DFT results

B2GP-PLYP-D3(BJ)//ωB97X-D3(BJ) predicts that O⁺ fragment ion production via e⁻ + ScOCl → ScCl + O⁺ + 2e⁻ in the gas phase (remark: not checked against measurements; a ground state's spin is unsure) has a reaction threshold energy from thermochemistry at 0 K of 20.81 eV.
HSE06 on r²SCAN geometries predicts that an O atom (bonded to 3 In and 1 Zn; 3.44 Å from the defect) at an O vacancy holding one H (charge -1; as H on metal; the missing O was bonded to 1 Ga and 2 Zn; nearest metals Ga at 1.8 Å, Zn at 2.1 Å, Zn at 2.6 Å, In at 2.9 Å and Ga at 3.1 Å) in low-density amorphous InGaZnO4 (5.53 g/cm³) (remark: such values missed their lab check; a learned potential made the glass; the structure isn't a minimum in HSE06; it may ionize in a larger cell; metals trap two of the electrons, and in HSE06 such forms are almost never as stable as charge +1; includes a lasting rearrangement of the glass) has a nuclear quadrupole coupling constant C_Q of ¹⁷O of 1.90 MHz.
HSE06 predicts that N on O's site next to interstitial F in alpha-quartz SiO2 [P3221] (charge -1, spin 1/2, about C1 symmetry, nucleus: Si with 3 O at 1.62 to 1.63 Å and 1 N at 1.69 Å, 1.69 Å from the atom with the most spin) (remark: the isotropic part lacks core polarization) has an isotropic HFCC of ²⁹Si of 31.4 MHz and an axial component b of the ²⁹Si hyperfine tensor (A∥ = a + 2b) of -2.99 MHz.
PBE0-D3(BJ)//ωB97X-D3(BJ) gives gaseous Si(OMe)3(OtBu) (name: (tert-butoxy)trimethoxysilane) (remark: not checked against measurements) an IP_vert of 9.60 eV and an adiabatic IE of 8.99 eV.
r2SCAN gives an extra Ca atom in hydrogenated amorphous carbon (a-C:H) with 36% H (charge +2, mean over cells' lowest sites) (remark: the glass is a bond-switching model) a QB(Ca) of 1.51 e and a spin moment of the whole cell (N↑ − N↓) of 0 μB.
LDA + Kubo-Greenwood on PBEsol geometries gives randomly distributed H interstitials in molybdenum (Mo) [Im-3m] (mean over directions with stationary atoms, 6.0 defects for every 100 sites of the host lattice) (remark: not checked against measurements) a ρ_res of 4.7 micro-ohm cm and a residual resistivity per unit defect concentration of 0.78 μΩ cm per % of sites.
scalar-relativistic r²SCAN gives the Na–Cs pair (neutral atoms, isolated) (lowest-energy state found, classical scattering from the repulsive branch, Na incident on Cs at rest, as a function of laboratory energy) (remark: not checked against measurements) an elastic stopping cross section at 117 eV of 117 eV Å², an elastic stopping cross section at 352 eV of 201 eV Å² and an elastic stopping cross section at 1173 eV of 335 eV Å².
HSE06 (partly with r²SCAN force constants) + T-matrix and Boltzmann transport predicts that a Gd_Mg center in rock-salt magnesium oxide (q = +1, defect density 1×10²⁰ cm⁻³, without phonon-carrier scattering) (remark: the same calculation in r2SCAN missed its lab check on dopants that give free carriers; the defect's scattering is probably a little low) has a thermal conductivity (lattice part, 200 K) of 49.3 W/(m·K), a thermal conductivity (lattice part, 400 K) of 28.6 W/(m·K) and a thermal conductivity (lattice part, 600 K) of 19.5 W/(m·K).
ωB97M-V/SMD//B3LYP-D4 predicts that Si–C bond cleavage in the SiC or SiCO cluster model Si(OH)2F-CH2SiH3 by OH⁻ in aqueous solution (microsolvated by 3 extra waters, 1 mol/L etchant, associative route) (remark: this method missed its lab check) has an Eel(reactant complex) − Eel(separated reactants) of -95.4 kJ mol⁻¹, an electronic energy of the first transition state (Si–O bond formation with 2 hydrogen transfers) with respect to the isolated reactants of -39.3 kJ mol⁻¹, a ΔEel(separated reactants → intermediate adduct) of -86.7 kJ mol⁻¹, an electronic energy of TS2 (Si-C bond cleavage and H transfer) relative to the separated reactants of 22.6 kJ mol⁻¹ and a ΔE_elec of the product complex vs. separated reactants of -167.3 kJ mol⁻¹.
PBEsol predicts that anatase-phase TiO2 in which zirconium replaces 1 of the titanium atoms in 8 formula units (film orientation: (101), biaxial strain: -2%, space group: Cm, No. 8) (remark: not checked against measurements) has a wavenumber of the lowest-lying optic mode at the Brillouin-zone centre (24-atom cell, no LO–TO splitting) of 56 cm⁻¹ and a frequency of the highest zone-center optical mode (24 atoms per cell, no LO/TO splitting) of 844 cm⁻¹.
PBEsol on rescaled r²SCAN geometries gives a freestanding 0.94 nm (110) film of niobium (Nb) [Im-3m] (number of atomic layers: 4, T: 300 K, transport axis: [1-1-1]) (remark: not checked against measurements) a ballistic Landauer conductance per width of 16.3 G₀/nm, a ballistic conductance per unit area of 1.36 ×10¹⁵ S/m², a per-area ballistic conductance ratio (G/A)/(G/A)_bulk of 0.711 and a (σ/τ)/(σ/τ)_bulk at equal constant τ of 0.599.
CCSD(T)//ωB97X-D3(BJ) gives the gas-phase electron-impact dissociative ionization e + CFBrI2 → CFBrI⁺ + I + 2e a reaction threshold energy from thermochemistry at 0 K of 9.63 eV.
RPBE on r²SCAN geometries predicts that Ca on Cu's site at the extrinsic stacking fault on (111) in Cu [Fm-3m] (remark: not checked against measurements) has a ΔE_seg (site adjacent to the fault plane, nearest position, negative = segregation favored) of -0.052 eV.
r2SCAN gives an O atom (bonded to 2 In and 2 Zn; 3.87 Å from the defect) at an O vacancy (charge 0; the missing O was bonded to 2 In and 2 Zn; nearest metals Zn at 1.7 Å, In at 2.0 Å, In at 2.1 Å, Zn at 2.4 Å and In at 3.2 Å) in amorphous In-Ga-Zn oxide (In:Ga:Zn = 1:1:2) (remark: not checked against measurements; a learned potential made the glass; with the core hole its sign may differ) an O 1s XPS binding energy shift (initial-state approximation) referenced to the mean of all O sites in the defect-free film of -0.46 eV and an O 1s binding energy shift without final-state effects, relative to the same atom in the absence of the defect of -0.04 eV.
r2SCAN gives a La_Zr center in ordered Hf0.5Zr0.5O2 [P2_1] (ordered alloy) a number of unpaired spins in charge state +1 of 0.0, a number of unpaired spins in charge state 0 of 1 and a number of unpaired spins in charge state -1 of 0.0.
r2SCAN predicts that the Σ81 (778)[1-10] symmetric tilt grain boundary in bcc Ta (remark: not checked against measurements; a lower structure may exist; may depend on the cell's size) has a work of separation of the interface of 4.59 J m-2.
r2SCAN predicts that diffusion of the Si self-interstitial along the coincidence interface of Si-terminated CoSi2(111) with N-terminated wurtzite AlN(000-1) (matched at 9:13 surface cells, rotated by 13.9°, AlN strained by 0.7% and 0.7%) (remark: this method missed its lab check; an idealized interface; the defect's lowest form includes an antisite, and might come apart) has an E_seg relative to the same defect in bulk CoSi2 (negative = bound) of -1.83 eV.
r²SCAN-D4//ωB97X-D3(BJ) predicts that the gas-phase dissociative ionization e⁻ + InMe(OtBu) → InMe⁺ + OtBu + 2 e⁻ (remark: not checked against measurements) has a reaction threshold energy from thermochemistry at 0 K of 9.28 eV.
HSE06 (partly with r²SCAN force constants) + T-matrix and Boltzmann transport predicts that a N_O center in α-alumina (1 × 10²⁰ cm⁻³ neutral defects, each with 1 unpaired spin) (remark: the same calculation in r2SCAN missed its lab check; leaves out scattering by the defect's spin or reorientation) has an average phonon-defect scattering rate at 2 THz of 0.036 ns⁻¹, an average phonon-defect scattering rate at 3 THz of 0.21 ns⁻¹, an average phonon-defect scattering rate at 4 THz of 0.78 ns⁻¹, an average phonon-defect scattering rate at 6 THz of 6.5 ns⁻¹, an average phonon-defect scattering rate at 8 THz of 23 ns⁻¹ and an average phonon-defect scattering rate at 12 THz of 48 ns⁻¹.
transition-state theory on r²SCAN+rVV10 predicts that the reaction RuO4 → RuO3* + O* at a full inhibitor layer of pyridine (bound by pyridine → C5H4N* + ½ H2; 4.5 per nm²), less one molecule per cell, on clean TiN(100) (lateral cell area 1.78 nm², under 10 Pa of gas) (remark: not checked against measurements; its electronic state is in doubt; with estimated vibrations) has an Ea(from adsorbed state, 250 °C) in the Arrhenius rate law of 0.38 eV, a log10 of the frequency factor for reaction of the adsorbed molecule in s⁻¹ at 250 °C of 13.2, a log10 of the surface reaction rate constant relative to the adsorbed state, k in s⁻¹, T = 250 °C of 9.5, a log10(k_−1/s⁻¹) for the reverse step at 250 °C of 9.5 and a log10 of the gross forward rate per site in s⁻¹ at 250 °C, not corrected for the reverse reaction of 4.3.
scalar-relativistic LDA gives the Kr–Ir pair (neutral atoms, isolated) (b = 0 trajectory on the lowest electronic state found, as a function of relative translational energy) (remark: not checked against measurements) a minimum approach distance at an energy of 300 eV of 0.938 Å, a minimum approach distance at an energy of 1000 eV of 0.695 Å and a minimum approach distance at an energy of 3000 eV of 0.512 Å.
B2GP-PLYP-D3(BJ)//ωB97X-D3(BJ) predicts that the dipolar dissociation (DD) channel e⁻ + Al(NCO)3 → [NCO]⁻ + [Al(NCO)2]⁺ + e⁻ (gas phase) (remark: not checked against measurements) has a reaction threshold energy from thermochemistry at 0 K of 9.40 eV.
RPBE on r²SCAN+rVV10 geometries predicts that one Cu atom adsorbed on 2% biaxially tensile-strained free-standing pristine monolayer 1H-MoS2 (remark: not checked against measurements) has a through-sheet diffusion barrier from where the atom lands of 3.52 eV.
r2SCAN predicts that the O–O complex, with each O sitting off-centre in its own Ir vacancy, in iridium (Ir) [Fm-3m] (108-site supercell, 3.05 Å apart, on lattice sites 3.85 Å apart, sharing no host neighbours, each O beside 3 Ir) (remark: this method missed its lab check on indium's pairs in Cu and Ag; may include binding to the vacancy beside O; the interaction reaches far, so further shells and periodic images may matter) has an Eb (positive if bound) of 0.325 eV.